Simulation summary

compound  space group  system  method  remark  result
KMnO4 (potassium permanganate)  -  (001) surface slab, around 11 Å in thickness  HISS  -  ionization potential (IP) 9.33 eV
Ti3Nb2Ru6Al  Pmm2, orthorhombic  neutral Nb vacancy (VNb) (site 1 of 2), supercell size: 24 atoms  r2SCAN meta-GGA  -  average outward displacement of the defect's nearest neighbors 0.002 Å; maximum change in position of a host atom 0.105 Å
(100) MoPt2 surface  Immm, orthorhombic  film 5.5 angstroms in thickness  rev-vdW-DF2  doubtful: it includes the strain energy of another functional's geometry  surface energy 2.50 J/m^2
Sn4S5  I4/m, tetragonal  -  DFT-LDA  -  calculated band-gap energy 0.00 eV
Sr3Al2SnO9  P-3m1, trigonal  -  MS-B86bl  -  enthalpy of formation -2.36 eV/atom
Ir2S3 (iridium(III) sulfide)  Pbcn, orthorhombic  Pb replacing Ir (PbIr), on 1 of 16 sublattice sites  MS0  doubtful: it includes the strain energy of another functional's geometry  substitution energy 2.42 eV
(010) Nb8Ge surface  Fmmm, orthorhombic  film 9.7 angstroms in thickness  r2SCAN meta-GGA  -  nearest-neighbor distance averaged over all atoms 2.750 Å; film thickness t from the outermost nuclear positions 8.041 Å; smallest interatomic separation 2.731 Å
BeAg2SiTe4  I-4, tetragonal  -  DFT (PBEsol)  -  V/N 27.2 Å^3/atom
Ba3Mg2Zn  P4/mmm, tetragonal  -  HSE03  -  DOS within ~0.4 eV of EF 0.818 states/eV per atom
CsAgF3  Cmmm, orthorhombic  neutral F vacancy (VF) (site 1 of 2), 30-atom supercell, referenced to the pure elements  r²SCAN+SOC  -  energy of formation 2.20 eV
HfTiZn2  Fm-3m, cubic  neutral Hf vacancy (VHf), 32-atom supercell, referenced to the pure elements  WC  doubtful: it includes the strain energy of another functional's geometry  energy of formation 2.13 eV
MgAg2SiTe4  I-42m, tetragonal  -  PET-MAD-S 1.6+D3(BJ) (machine-learned potential)  -  enthalpy of formation -0.31 eV/atom